{"compound": "thermal ALD of NbSi2 on Si-terminated NbSi2(10-12) from NbCp(CO)4, then Si2H6", "system": "doses: 10 Pa for 2 s then 100 Pa for 10 s, with 5 s purges", "method": "a mean-field microkinetic model on r2SCAN+rVV10//rev-vdW-DF2 (worse than guessing on published processes)", "remark": "this model missed its lab check; the model has no sink for the precursor's carbon, so any that stays limits growth; saturation is unsure, as dense layers rebuild the surface; no growth of NbSi2, with solid SiC favoured; that may be false, as this functional puts deposition too far uphill", "net GPC (Nb, 400 °C) [atoms/nm²]": 0.00, "net GPC (Si, 400 °C) [atoms/nm²]": 0.00}